Relaxed structures from a DFT study of (2,4-dimethylpentadienyl)(ethylcyclopentadienyl)ruthenium adsorbed on amorphous Si2N2O with 1.7 NH2, 3.4 OH and 3.4 NH per nm²

They can include metastable forms and reference structures, such as a clean host or a free molecule. Learned potentials proposed many of the starting structures, and made any amorphous part.

A slab (C14H44N38O18RuSi35), relaxed in r2SCAN+rVV10 with the first 43 atoms held:
150
Lattice="10.922 0 0 0.0679 10.7905 0 0 0 36" pbc="T T F"
H 0.708 9.594 5
H 10.115 7.177 5.79
N 0.896 10.101 5.853
H 7.609 5.787 5.981
H 4.85 7.588 6.139
H 3.106 3.447 6.18
H 0.412 4.178 6.151
H 6.426 8.573 6.28
H 3.903 5.499 6.486
H 7.761 3.693 6.649
O 9.733 1.228 6.785
H 4.053 0.94 6.923
N 7.094 8.241 6.956
Si 10.594 10.637 6.956
N 2.712 3.195 7.079
Si 4.576 6.609 7.206
Si 7.427 6.565 7.23
Si 10.137 7.73 7.165
N 9.49 9.339 7.226
N 7.232 0.273 7.261
Si 1.631 9.395 7.302
H 3.095 9.39 7.338
N 7.762 3.068 7.436
Si 1.142 3.917 7.402
H 6.286 0.528 7.525
Si 8.35 1.5 7.583
N 0.922 7.84 7.628
Si 3.59 1.934 7.909
Si 7.85 9.495 7.861
N 6.018 6.035 8.082
N 8.939 6.819 8.06
N 0.775 10.541 8.269
N 3.588 7.161 8.469
O 0.424 2.97 8.571
N 1.164 5.246 8.554
Si 1.85 6.815 8.665
O 4.874 2.335 8.835
O 2.588 1.441 9.069
Si 8.107 3.356 9.133
N 8.503 1.684 9.304
N 9.365 4.446 9.44
Si 9.002 6.091 9.548
Si 0.161 4.258 9.594
Si 1.457 0.44 9.608
N 7.653 9.659 9.615
Si 6.16 5.466 9.727
N 6.686 3.828 9.955
Si 3.832 7.181 10.188
Si 7.765 0.538 10.259
Si 5.567 2.564 10.29
O 10.333 6.606 10.298
N 2.102 7.259 10.348
O 2.445 10.037 10.277
N 7.522 6.309 10.382
O 4.797 5.896 10.499
N 0.424 1.042 10.877
N 6.265 1.109 10.974
O 4.386 8.383 11.138
Si 1.803 8.781 11.075
N 0.13 9.107 11.08
O 4.594 3.366 11.293
N 0.423 4.021 11.318
Si 7.957 9.213 11.33
N 8.798 10.73 11.541
Si 10.42 7.639 11.561
Si 10.466 10.616 11.681
Si 0.827 2.416 11.858
Si 7.996 6.406 12.023
N 8.818 7.91 11.978
N 2.447 2.219 12.312
N 6.636 9.345 12.434
Si 5.923 0.192 12.47
Si 3.668 3.371 12.589
N 8.982 5.147 12.749
Si 10.747 5.07 12.704
N 0.363 6.74 12.71
N 2.305 8.684 12.727
Si 3.982 8.979 12.659
N 4.308 10.688 12.778
O 3.154 4.813 13.089
O 10.881 2.159 13.246
N 6.86 6.437 13.274
O 10.74 10.483 13.307
Si 3.236 1.138 13.426
O 6.599 1.04 13.706
Si 6.448 8.086 13.699
Si 1.371 7.671 13.792
N 4.359 2.436 13.877
N 4.779 8.194 13.933
O 6.755 3.764 13.993
Si 7.728 5.069 13.991
Si 0.321 0.904 14.231
N 0.593 4.573 14.157
Si 5.996 2.377 14.417
H 4.262 7.441 14.382
N 1.999 0.751 14.544
H 0.332 3.674 14.53
Si 2.236 5.011 14.459
H 10.816 9.135 14.497
N 2.346 6.669 14.777
O 0.487 8.484 14.9
O 7.34 8.466 15.023
H 2.227 0.196 15.362
H 3.347 3.36 15.391
H 7.872 7.73 15.354
N 8.375 5.378 15.536
H 9.519 0.91 15.639
H 9.381 5.487 15.591
H 3.135 9.162 15.62
O 10.478 0.99 15.655
O 2.811 4.115 15.69
H 2.437 6.956 15.75
N 6.227 2.188 16.098
H 8.025 4.881 16.34
H 5.77 6.603 16.346
H 5.703 9.54 16.344
H 5.944 1.304 16.502
C 3.475 9.44 16.603
H 5.939 2.943 16.706
H 4.394 5.53 16.859
C 4.84 9.668 16.984
C 5.057 6.341 17.126
H 2.745 5.533 17.668
H 7.409 7.391 17.841
H 1.588 9.582 17.798
C 2.664 9.677 17.759
Ru 4.014 7.974 18.097
C 2.546 6.385 18.303
H 1.494 6.663 18.334
C 4.869 10.05 18.36
C 5.555 6.507 18.456
C 7.004 6.839 18.692
H 6.953 9.901 18.695
H 7.593 5.922 18.794
C 3.52 10.05 18.831
H 6.231 0.709 18.959
C 6.099 10.432 19.124
C 3.249 6.564 19.533
C 4.675 6.512 19.581
H 7.151 7.432 19.597
H 3.201 10.278 19.837
H 5.131 6.745 20.54
H 1.624 7.531 20.543
C 6.013 10.172 20.623
C 2.515 6.951 20.789
H 5.781 9.124 20.817
H 6.956 10.416 21.114
H 5.232 10.777 21.087
H 2.184 6.056 21.325
H 3.139 7.541 21.464

The free adsorbate (C14H20Ru), relaxed in r2SCAN+rVV10:
35
C14H20Ru
Ru -0.51 -0.226 -0.725
C 0.367 1.447 -1.809
C 0.289 1.852 -0.44
C 1.446 2.274 0.411
C 1.263 2 1.898
C -1.093 1.852 -0.082
C -1.854 1.454 -1.216
C -0.961 1.206 -2.3
H 1.279 1.361 -2.383
H 2.347 1.772 0.046
H 1.617 3.346 0.259
H 1.083 0.937 2.071
H 0.413 2.551 2.302
H 2.148 2.299 2.461
H -1.496 2.096 0.889
H -2.927 1.341 -1.247
H -1.235 0.925 -3.304
C 0.486 -1.873 -1.694
C 1.02 -1.702 -0.379
C 2.478 -1.391 -0.175
C 0.165 -1.678 0.762
C -1.261 -1.615 0.743
C -1.963 -1.217 2.014
C -1.994 -1.781 -0.471
H 1.178 -1.642 -2.501
H -0.18 -2.692 -1.928
H 2.874 -0.845 -1.032
H 3.053 -2.318 -0.087
H 2.651 -0.799 0.726
H 0.641 -1.448 1.712
H -1.323 -0.623 2.669
H -2.283 -2.108 2.564
H -2.859 -0.638 1.787
H -1.822 -2.625 -1.125
H -3.04 -1.49 -0.416
